1. low-density amorphous InGaZnO4 (5.53 g/cm³), O atom (bonded to 2 Ga and 1 Zn; 3.33 Å from the defect) at interstitial H (charge -1; as a hydroxyl; nearest metals Zn at 2.6 Å, In at 2.8 Å, Ga at 2.9 Å, Ga at 2.9 Å and In at 3.1 Å): HSE06 on r²SCAN geometries (remark: such values missed their lab check; a learned potential made the glass; it may ionize in a larger cell; metals trap two of the electrons, and in HSE06 such forms are almost never as stable as charge +1) quadrupole coupling C_Q of ¹⁷O 5.00 MHz
2. amorphous In-Ga-Zn-O (In:Ga:Zn = 2:1:1), O atom (bonded to 1 In, 1 Ga and 1 Zn; 3.31 Å from the defect) at an O vacancy (charge 0; the missing O was bonded to 3 In and 1 Zn; nearest metals Zn at 1.8 Å, In at 1.9 Å, In at 2.1 Å, In at 2.2 Å and In at 3.6 Å): LAK on r²SCAN geometries (remark: such values missed their lab check; a learned potential made the glass; includes a lasting rearrangement of the glass) quadrupole coupling C_Q of ¹⁷O 4.08 MHz
3. amorphous In-Ga-Zn-O (In:Ga:Zn = 4:2:3), O atom (bonded to 2 In, 1 Ga and 1 Zn at 1.85 to 2.24 Å), defect-free, quenched sample 2: r²SCAN with semicore states (remark: such values missed their lab check; a learned potential made the glass; the sign means little, as η is near 1) quadrupole coupling C_Q of ¹⁷O -2.60 MHz
4. amorphous Ga-Zn oxide (Ga:Zn = 5:1), O atom (bonded to 2 Ga and 1 Zn; 2.77 Å from the defect) at an O vacancy holding one H (charge +1; as H on metal; the missing O was bonded to 2 Ga and 2 Zn; nearest metals Ga at 1.9 Å, Zn at 2.0 Å, Zn at 2.3 Å, Ga at 2.4 Å and Ga at 3.2 Å): HSE06 on r²SCAN geometries (remark: such values missed their lab check; a learned potential made the glass) quadrupole coupling C_Q of ¹⁷O 5.87 MHz
5. amorphous In-Ga-Zn oxide (In:Ga:Zn = 1:3:2), O atom (bonded to 1 In, 1 Ga and 1 Zn; 2.94 Å from the defect) at an O vacancy holding one H (charge -1; as H on metal; the missing O was bonded to 3 Ga; nearest metals Ga at 1.4 Å, In at 2.1 Å, Zn at 2.4 Å, Ga at 3.3 Å and Ga at 3.4 Å): DFT (r2SCAN) (remark: such values missed their lab check; a learned potential made the glass; metals trap two of the electrons, and in HSE06 such forms are almost never as stable as charge +1) quadrupole coupling C_Q of ¹⁷O 5.12 MHz, field-gradient asymmetry η 0.28
6. amorphous In-Ga-Zn oxide (In:Ga:Zn = 2:1:2), O atom (bonded to 1 In, 1 Ga and 1 Zn at 1.88 to 2.09 Å), defect-free, quenched sample 2: LAK on r²SCAN geometries (remark: such values missed their lab check; a learned potential made the glass) quadrupole coupling C_Q of ¹⁷O 4.32 MHz
7. amorphous In-Ga-Zn-O (In:Ga:Zn = 5:1:3), O atom (bonded to 2 In, 1 Ga and 1 Zn; 3.60 Å from the defect) at an O vacancy (charge 0; the missing O was bonded to 3 In and 1 Zn; nearest metals In at 1.7 Å, In at 1.8 Å, In at 2.7 Å, Zn at 2.7 Å and In at 3.6 Å): DFT (r2SCAN) (remark: such values missed their lab check; a learned potential made the glass) quadrupole coupling C_Q of ¹⁷O 1.72 MHz, field-gradient asymmetry η 0.44
8. amorphous In-Ga mixed oxide with a molar In-to-Ga ratio of 1:1, O atom (bonded to 3 In and 1 Ga; 3.13 Å from the defect) at interstitial H (charge -1; as H on metal; nearest metals In at 1.8 Å, Ga at 2.1 Å, In at 2.3 Å, Ga at 3.3 Å and In at 3.4 Å): LAK on r²SCAN geometries (remark: such values missed their lab check; a learned potential made the glass; usually not the lowest form at this charge) quadrupole coupling C_Q of ¹⁷O -2.51 MHz
9. amorphous Ga-Zn mixed oxide with a molar Ga-to-Zn ratio of 1:2, O atom (bonded to 1 Ga and 3 Zn; 2.86 Å from the defect) at an O vacancy (charge 0; the missing O was bonded to 1 Ga and 2 Zn; nearest metals Ga at 1.5 Å, Zn at 1.6 Å, Zn at 2.0 Å, Ga at 3.1 Å and Zn at 3.6 Å): HSE06 on r²SCAN geometries (remark: such values missed their lab check; a learned potential made the glass) quadrupole coupling C_Q of ¹⁷O -2.32 MHz
10. amorphous In-Zn oxide (In:Zn = 1:5), O atom (bonded to 1 In and 3 Zn at 1.97 to 2.20 Å), defect-free, quenched sample 2: HSE06 on r²SCAN geometries (remark: such values missed their lab check; a learned potential made the glass) quadrupole coupling C_Q of ¹⁷O 2.36 MHz
11. amorphous In-Ga-Zn-O (In:Ga:Zn = 1:1:4), O atom (bonded to 1 Ga and 3 Zn; 2.81 Å from the defect) at an O vacancy holding one H (charge -1; as H on metal; the missing O was bonded to 4 Zn; nearest metals Zn at 1.1 Å, Zn at 1.6 Å, Zn at 2.2 Å, Zn at 3.2 Å and Zn at 3.3 Å): LAK on r²SCAN geometries (remark: such values missed their lab check; a learned potential made the glass; metals trap two of the electrons, and in HSE06 such forms are almost never as stable as charge +1; includes a lasting rearrangement of the glass) quadrupole coupling C_Q of ¹⁷O -1.82 MHz
12. amorphous In-Ga-Zn-O (In:Ga:Zn = 2:2:1), O atom (bonded to 1 In and 2 Ga; 3.24 Å from the defect) at interstitial H (charge -1; as a hydroxyl; nearest metals Ga at 2.6 Å, In at 2.6 Å, Ga at 2.6 Å, In at 2.7 Å and Ga at 3.1 Å): LAK on r²SCAN geometries (remark: such values missed their lab check; a learned potential made the glass; it may ionize in a larger cell; metals trap two of the electrons, and in HSE06 such forms are almost never as stable as charge +1) quadrupole coupling C_Q of ¹⁷O 5.14 MHz